DFT results

compound & symmetry & system & theory & remark & result \\
\hline
adlayer of TiCp on Si-terminated C54-TiSi2(111) & - & slab cell with a surface area of 1.82 nm² & rev-vdW-DF2 & - & work function (2.2 per nm²) 4.11 eV; mean Bader charge per adsorbate (2.2 per nm²) 0.75 e; work function (2.8 per nm²) 4.10 eV; mean Bader charge per adsorbate (2.8 per nm²) 0.72 e; work function (3.3 per nm²) 4.08 eV; mean Bader charge per adsorbate (3.3 per nm²) 0.70 e \\
the gas-phase reaction In(iPr-fmd)3 + NH3 → In(NH2)(iPr-fmd)2 + HiPr-fmd & - & iPr-fmd: N,N'-diisopropylformamidinato & r2SCAN-D4//PBE0-D3(BJ) & not checked against measurements & reaction enthalpy at 298 K 80.8 kJ/mol \\
hexagonal gallium mononitride (GaN) & No. 186 & P_N at the ESF on the (0001) plane, charge state 0 & PBEsol on r2SCAN geometries & not checked against measurements & segregation energy (on the site nearest the fault plane, negative if bound) -0.066 eV; segregation energy (on the lowest site near the fault, negative if bound) -0.074 eV \\
cubic iridium (Ir) & No. 225 & isolated 0.77 nm thick (100) slab, slab of 4 atomic layers, ordered Cl adlayer (6.7 atoms/nm²) on the top surface, 300 K, transport along [011] & PBEsol on rescaled r2SCAN geometries & not checked against measurements & ballistic conductance per width 14.2 G₀/nm; ballistic conductance per cross-sectional area 1.44 ×10¹⁵ S/m²; ratio to the bulk's ballistic conductance per area 0.704; ratio to the bulk's conductivity (at the same constant relaxation time) 0.405; ratio to the clean film's ballistic conductance (along the same crystal direction) 0.641 \\
InGaZnO₄ in the amorphous phase & - & H atom (of a hydroxyl; nearest O at 0.972 and 1.91 Å; its O has Zn at 1.94 Å (which has 4 O), In at 2.09 Å (5 O)) at interstitial H (charge +1; as a hydroxyl; nearest metals In at 2.6 Å, Ga at 2.7 Å, Zn at 2.7 Å, Zn at 2.8 Å and Ga at 3.0 Å) & HSE06 on r2SCAN geometries & such values missed their lab check, which had only other elements; a learned potential made the glass & quadrupole coupling C_Q of ²H 0.272 MHz; field-gradient asymmetry η 0.04 \\
monoclinic (P21/c) HfO2 with Sc on 18.8% of the cation sites and compensating vacancies on 4.69% of the O sites & - & stress-free, one quasi-random Hf26Sc6O61 cell & r2SCAN+rVV10 & - & mean Bader charge of Sc 2.11 e; mean Bader charge of Hf 2.71 e; mean Bader charge of O -1.36 e \\
CH3CH2CH2CH2 adsorbed on Co/Si-terminated CoSi2(110) & - & - & rev-vdW-DF2 & - & shortest bond from adsorbate C to surface Si 1.94 Å; longest C-C bond length within the adsorbate 1.53 Å \\
amorphous indium gallium oxide with an atomic In:Ga ratio of 1:5 & - & H atom (neighbours Ga at 1.58 Å (which has 3 O), In at 2.10 Å (5 O); nearest O at 2.61 and 2.84 Å) at an O vacancy holding one H (charge 0; as H on metal; the missing O was bonded to 1 In and 2 Ga; nearest metals Ga at 1.8 Å, Ga at 2.0 Å, In at 2.1 Å, Ga at 3.6 Å and Ga at 3.6 Å) & HSE06 on r2SCAN geometries & a learned potential made the glass; it may ionize in a larger cell; this form is never the stable one in HSE06 & net s spin on the atom (in its PAW sphere) 0.016 electrons \\
zinc-blende SiGe & F-43m & Cd on Si's site, an ordered alloy, net spin 2 μB at charge 0 and 1 μB at charge -1 & HISS & the spin is unsure & mass-weighted displacement ΔQ between the charge states (0/-1) 1.96 amu^½ Å; largest displacement of an atom between the charge states (0/-1) 0.08 Å \\
amorphous In-Zn oxide (In:Zn = 1:1) & - & In atom (bonded to 6 O; to 5 O without the defect; 3.38 Å from the defect) at an O vacancy (charge +2; the missing O was bonded to 4 In; nearest metals In at 1.8 Å, In at 2.3 Å, In at 2.7 Å, In at 2.7 Å and In at 3.4 Å) & LAK on r2SCAN geometries & such values missed their lab check, which had only other elements; a learned potential made the glass; the structure isn't a minimum in HSE06; includes a lasting rearrangement of the glass & quadrupole coupling C_Q of ¹¹⁵In -260 MHz \\
aqueous hydrolysis step [SbF₃(OH)]⁻ + H₂O → [SbF₃(OH)₂]²⁻ + H⁺ & - & - & r2SCAN-D4/SMD//B3LYP-D4 with no outer waters and a literature proton hydration energy & the same calculation in ωB97M-V/SMD missed its lab check; the method's mean absolute error on like measurements is 4.0 log units & pKa at 25 °C 19.5 \\
wurtzite AlN co-doped with Mg (8.33% of cation sites) and Ti (8.33% of cation sites) & - & (0001) layer biaxially strained by -1%, one Al₄₀Mg₄Ti₄N₄₈ quasirandom cell, no configurational averaging & LDA & not checked against measurements & lattice constant a 3.100 Å; lattice constant c 4.980 Å \\
an O vacancy near the interface of nitrided SiO2 on the polar faces of 4H-SiC & - & 2.0 Å into the amorphous SiO2 from interface 1, the Si face, (0001), of 4H-SiC against nitrided SiO2, at a site bonded to 2 Si, Fermi level at the VBM of 4H-SiC, against O2 molecules & r2SCAN & one site in one model; not checked against measurements & formation energy (charge 0) 5.87 eV \\
silicon-doped InAs (F-43m) with a dopant concentration of 2.8×10²⁰ atoms/cm³ (1.56% of the arsenic replaced) & - & neutral dopant repeated periodically, cell clamped at the dopant-free r2SCAN+rVV10 lattice, SO coupling ignored & TASK on r2SCAN geometries & the same calculation in HSE06 missed its lab check & rise of the absorption edge 0.228 eV; optical effective mass of the holes 0.467 m_e; unscreened plasma energy 0.906 eV \\
atomic Cl adsorbed on Al-terminated θ-CuAl2(001) precovered with 4.1 CH3 per nm² & - & slab cell with a surface area of 1.46 nm² & optB88-vdW//rev-vdW-DF2 & the same calculation in rev-vdW-DF2 missed its lab check on clean surfaces; the surface itself rearranges & adsorption energy (negative if bound) -3.93 eV; change in adsorption energy from the clean surface (positive if weaker) 0.01 eV \\
the gas-phase reaction SiMe3(tBu) → SiMe3 + tBu & - & - & ωB97M-V//PBE0-D3(BJ) & - & bond dissociation enthalpy at 298 K 352.4 kJ/mol; Gibbs energy of reaction at 298 K and 1 bar 291 kJ/mol; Gibbs energy of reaction at 500 K and 1 bar 249 kJ/mol; Gibbs energy of reaction at 700 K and 1 bar 208 kJ/mol \\
α-quartz silicon(IV) oxide & No. 154 & oxygen divacancy, charge +1, spin 1/2, about C1 symmetry, nucleus: Si with 2 O at 1.64 Å and 1 Si at 2.41 Å, with the most spin & HSE06 & this charge is never the stable one; the isotropic part lacks core polarization & principal ²⁹Si hyperfine value (smallest in size) -643 MHz; principal ²⁹Si hyperfine value (middle in size) -649 MHz; principal ²⁹Si hyperfine value (largest in size) -839 MHz \\
a-SiO_x with x = 1.5 (simulation cell: Si₄₄O₆₆) & - & one H2 molecule, one amorphous cell, at its Si10O9 ring bottleneck, nearest atom 2.51 Å from the center in the gas-free matrix, minimum penetrant–matrix distance H–O 2.22 Å & r2SCAN on r2SCAN+rVV10 geometries & not checked against measurements; the glass is a bond-switching model & barrier to permeation (highest point of the easiest path through the glass, relative to the free gas) 0.12 eV; barrier to diffusion (highest point of the easiest path through the glass, relative to the lowest site) 0.16 eV \\
amorphous multicomponent oxide with In, Ga and Zn cations in a mole ratio of 2:1:2 & - & In atom (bonded to 5 O at 2.09 to 2.27 Å), melt-quench model no. 1, without defects & HSE06 on r2SCAN geometries & such values missed their lab check, which had only other elements; a learned potential made the glass & quadrupole coupling C_Q of ¹¹⁵In 313 MHz \\
gas-phase reaction MnBr(CO)5 → Mn(CO)5 + Br & - & - & ωB97M(2)//PBE0-D3(BJ) & - & bond dissociation enthalpy at 298 K 266.0 kJ/mol \\
orthorhombic zirconium disilicide (ZrSi₂) & No. 63 & at stoichiometry & RPBE + transition-state theory with r2SCAN vibrations & the same calculation in r2SCAN missed its lab check on diffusion in compounds; a lower path may exist & Arrhenius activation energy at 300 °C of the net-transport (not tracer) diffusivity of Si (along a) 2.20 eV; log10 of the net-transport (not tracer) diffusivity of Si in cm²/s at 100 °C (along a) -30.5; log10 of the net-transport (not tracer) diffusivity of Si in cm²/s at 300 °C (along a) -20.1; log10 of the net-transport (not tracer) diffusivity of Si in cm²/s at 400 °C (along a) -17.2 \\
dissociation of adsorbed SiF₂I into adsorbed SiFI and F on the Co/Si-terminated CoSi(100) surface & - & - & rev-vdW-DF2 & not checked against measurements & reaction energy (each species adsorbed separately) 0.50 eV \\
(505̄1) twin boundary of MoP in its WC-type structure & - & - & RPBE & not checked against measurements; a lower structure may exist; may depend on the cell's size & grain boundary energy 1.314 J/m² \\
bimolecular gas-phase exchange MoI₄ + SiH₂Cl₂ → MoClI₃ + SiH₂ClI & - & - & PW6B95-D3(BJ)//ωB97X-D3(BJ) & not checked against measurements & activation enthalpy at 298 K (from separated reactants, triplet path) 72.7 kJ/mol \\
beta-trisilicon tetranitride & - & boron incorporated on the silicon sublattice paired with oxygen incorporated on the nitrogen sublattice, charge -1, spin 1/2, on the N site with 3 Si at a mean 1.74 Å, about C1 symmetry, nucleus: N with 3 Si at 1.71 to 1.74 Å, 2.86 Å from the atom with the most spin & r2SCAN on HSE06 geometries & this charge is never the stable one; in a test radical the isotropic part was over 25% off the all-electron value & isotropic ¹⁴N hyperfine coupling a 19.6 MHz; axial ¹⁴N hyperfine coupling b (A∥ = a + 2b) 1.13 MHz \\
gas-phase reaction BiEt → Bi + Et & - & - & ωB97M-V//PBE0-D3(BJ) & not checked against measurements & bond dissociation enthalpy at 298 K 151.6 kJ/mol; Gibbs energy of reaction at 298 K and 1 bar 114 kJ/mol; Gibbs energy of reaction at 500 K and 1 bar 88 kJ/mol; Gibbs energy of reaction at 700 K and 1 bar 62 kJ/mol \\
fragmentation of adsorbed Al(CH₃)₃F into Al(CH₃)₂F and CH₃ adspecies on Al-terminated RuAl(100) & - & - & optB88-vdW//rev-vdW-DF2 & this method puts whole depositions too far uphill & reaction energy (each species adsorbed separately) -0.26 eV \\
AlN(101̄0) slab with a single H adsorbed on every top-layer N and a single NH₂ on every top-layer Al & - & band of the less bonded N-H stretch of hydrogen-bonded NH2 bonded to Al (one mode per cell) at the reacting site after the step N-H* + SiMe3(NMe2) → N-SiMe3* + HNMe2, 0.9 nm² per periodic cell & PBEsol & the product may have lower forms & harmonic wavenumber 3466 cm-1 \\
amorphous multicomponent oxide with In, Ga and Zn cations in a mole ratio of 1:2:1 & - & In atom (bonded to 6 O; 2.58 Å from the defect) at interstitial H (charge -1; as a hydroxyl; nearest metals In at 2.5 Å, In at 2.6 Å, In at 2.6 Å, Ga at 2.9 Å and In at 3.0 Å) & LAK on r2SCAN geometries & such values missed their lab check, which had only other elements; a learned potential made the glass; it may ionize in a larger cell; metals trap two of the electrons, and in HSE06 such forms are almost never as stable as charge +1; includes a lasting rearrangement of the glass & quadrupole coupling C_Q of ¹¹⁵In 119 MHz \\
SiFN(CH₃)₂* → SiN(CH₃)₂* + F* on the Si-terminated (101̄1) surface of hexagonal MoSi₂ & - & - & rev-vdW-DF2 & - & Si-F distance in the transition state (breaking bond) 1.80 Å; magnitude of the transition state's imaginary frequency (rigid slab) 101 cm-1; net Bader charge on the adsorbate in the transition state -0.29 e; zero-point correction to the forward barrier -0.05 eV \\
amorphous gallium zinc oxide with an atomic Ga:Zn ratio of 2:1 & - & Zn atom (bonded to 5 O; 2.88 Å from the defect) at an O vacancy holding one H (charge -1; as H on metal; the missing O was bonded to 2 Ga and 1 Zn; nearest metals Ga at 1.3 Å, Ga at 2.0 Å, Zn at 2.1 Å, Ga at 3.1 Å and Ga at 3.3 Å) & HSE06 on r2SCAN geometries & such values missed their lab check; a learned potential made the glass; metals trap two of the electrons, and in HSE06 such forms are almost never as stable as charge +1 & quadrupole coupling C_Q of ⁶⁷Zn -15.5 MHz \\
SiH₂Cl₂* on Si-terminated NiSi₂(111) & - & - & rev-vdW-DF2 & this method missed its lab check on binding energies & harmonic free energy of adsorption at 10 Pa (200 °C) 0.80 eV; harmonic free energy of adsorption at 10 Pa (300 °C) 1.03 eV; harmonic free energy of adsorption at 10 Pa (400 °C) 1.25 eV \\